DFT results

According to r2SCAN meta-GGA, a Zn atom (bonded to 5 O; 3.97 Å from the defect) at an O vacancy (charge +2; the missing O was bonded to 1 In, 1 Ga and 2 Zn; nearest metals Zn at 1.9 Å, Ga at 2.1 Å, Zn at 2.5 Å, In at 3.0 Å and Ga at 3.1 Å) in amorphous-phase InGaZnO4 (remark: not checked against measurements; a learned potential made the glass; without the cell's charged background, about 0.2 eV higher per unit of positive charge; with the core hole its sign may differ) has an initial-state Zn 1s core-level binding energy shift relative to the Zn average in the defect-free film of 0.27 eV and a Zn 1s binding energy shift in the initial-state approximation, relative to the same atom without the defect of 0.10 eV.